DFT results

When Hf2InGa [P4/mmm] is calculated with PET-OMat-S (machine-learned potential), the G_VRH is 50.09 GPa, the E_VRH is 129.1 GPa, the single-crystal elastic constant C11 is 173.4 GPa, the single-crystal elastic constant C12 is 71.01 GPa, the single-crystal elastic constant C13 is 65.27 GPa and the single-crystal elastic constant C33 is 168.3 GPa.
We ran PET-OMAD-S (machine-learned potential) on BeZnTe2 [P-4m2] (+1.5% strain applied along the [001] axis) and found that its energy relative to the unstrained structure is 1.000 meV atom⁻¹ and its tension-positive uniaxial stress is 0.856 GPa.
We ran HISS on Ca4ZnO5 [I4] (+1.8% [001]/[110] shear strain) (remark: without LO-TO splitting) and found that its highest phonon wavenumber at q = 0 (without LO–TO splitting) is 473 cm-1.
When SnMn2S6 [P-3m1] (using the TiMn2S6 cell parameters) is calculated with r2SCAN+rVV10, the lowest optical phonon frequency at Γ (imaginary shown as negative) is 27.61 cm-1.